Simulation summary

* rock-salt LaP [Fm-3m], +3% biaxial strain in the (001) plane, other dimensions held: DFT-PBEsol strain energy 27.41 meV atom⁻¹, mean biaxial stress (tension positive) 5.153 GPa
* WO₃ [No. 129], (001) in-plane biaxial strain of -3%, no out-of-plane cell relaxation: DFT (LDA) strain energy 47.26 meV atom⁻¹, mean biaxial stress (tension positive) -18.06 GPa
* In₂GaPSb₂ [No. 119], +2% axial strain in the [001] direction: PET-OMAD-S (machine-learned potential) strain energy 1.620 meV atom⁻¹, σ_uniaxial (tensile > 0) 0.905 GPa
* AgInBr₂ [No. 164], +4.5% (0001) biaxial strain: MACE-MPA-0 (machine-learned potential) strain energy 8.406 meV atom⁻¹, mean biaxial stress (tension positive) 0.907 GPa